Computed values

LAK on r2SCAN geometries run on amorphous InGaO_x (In/Ga = 2/1), Ga atom (bonded to 4 O at 1.84 to 1.87 Å), sample 3, generated by quenching, no defect introduced (remark: such values missed their lab check; a learned potential made the glass) finished: ⁷¹Ga NMR quadrupolar coupling parameter C_Q = 17.8 MHz
r2SCAN with semicore states run on amorphous InGaO_x (In/Ga = 1/2), Ga atom (bonded to 4 O at 1.82 to 1.93 Å), sample 3, generated by quenching, no defect introduced (remark: such values missed their lab check; a learned potential made the glass) finished: ⁷¹Ga NMR quadrupolar coupling parameter C_Q = -19.4 MHz
r²SCAN run on amorphous 2:3:1 indium-gallium-zinc oxide, Ga atom (bonded to 4 O; to 5 O without the defect; 3.86 Å from the defect) at interstitial H (charge -1; as a hydroxyl; nearest metals Zn at 2.4 Å, In at 2.5 Å, In at 2.5 Å, Ga at 2.7 Å and Ga at 2.7 Å) (remark: such values missed their lab check; a learned potential made the glass; metals trap two of the electrons, and in HSE06 such forms are almost never as stable as charge +1) finished: ⁷¹Ga NMR quadrupolar coupling parameter C_Q = -9.5 MHz, ηQ = 0.71
r²SCAN run on amorphous InGaO_x (In/Ga = 1/1), Ga atom (bonded to 4 O; 3.26 Å from the defect) at an O vacancy (charge 0; the missing O was bonded to 1 In and 2 Ga; nearest metals Ga at 1.5 Å, In at 1.6 Å, Ga at 2.6 Å, Ga at 3.3 Å and In at 3.4 Å) (remark: such values missed their lab check; a learned potential made the glass) finished: ⁷¹Ga NMR quadrupolar coupling parameter C_Q = 16.4 MHz, ηQ = 0.61
LAK on r2SCAN geometries run on amorphous 3:2:1 indium-gallium-zinc oxide, Ga atom (bonded to 4 O; 3.70 Å from the defect) at an O vacancy (charge +2; the missing O was bonded to 1 In, 1 Ga and 2 Zn; nearest metals In at 2.2 Å, Zn at 2.3 Å, Ga at 2.5 Å, Zn at 2.6 Å and In at 3.6 Å) (remark: such values missed their lab check; a learned potential made the glass; includes a lasting rearrangement of the glass) finished: ⁷¹Ga NMR quadrupolar coupling parameter C_Q = 3.7 MHz
HSE06 on r2SCAN geometries run on InGaZnO₄ quenched into the amorphous state at 3 K ps⁻¹, Ga atom (bonded to 4 O; 3.11 Å from the defect) at interstitial H (charge -1; as H on metal; nearest metals In at 1.8 Å, Zn at 2.5 Å, Ga at 2.9 Å, In at 3.1 Å and Ga at 3.1 Å) (remark: such values missed their lab check; a learned potential made the glass; usually not the lowest form at this charge; includes a lasting rearrangement of the glass; the sign means little, as η is near 1) finished: ⁷¹Ga NMR quadrupolar coupling parameter C_Q = -13.8 MHz
HSE06 on r2SCAN geometries run on glassy Ga₂O₃, Ga atom (bonded to 4 O; to 5 O without the defect; 2.74 Å from the defect) at interstitial H (charge -1; as H on metal; nearest metals Ga at 1.5 Å, Ga at 2.2 Å, Ga at 2.7 Å, Ga at 2.8 Å and Ga at 2.9 Å) (remark: such values missed their lab check; a learned potential made the glass; usually not the lowest form at this charge) finished: ⁷¹Ga NMR quadrupolar coupling parameter C_Q = -19.1 MHz
LAK on r2SCAN geometries run on amorphous GaZnO_x (Ga/Zn = 2/1), Ga atom (bonded to 4 O; 3.81 Å from the defect) at an O vacancy holding one H (charge -1; as H on metal; the missing O was bonded to 3 Ga; nearest metals Ga at 1.6 Å, Ga at 1.7 Å, Ga at 2.2 Å, Zn at 3.3 Å and Ga at 3.5 Å) (remark: such values missed their lab check; a learned potential made the glass; metals trap two of the electrons) finished: ⁷¹Ga NMR quadrupolar coupling parameter C_Q = -6.4 MHz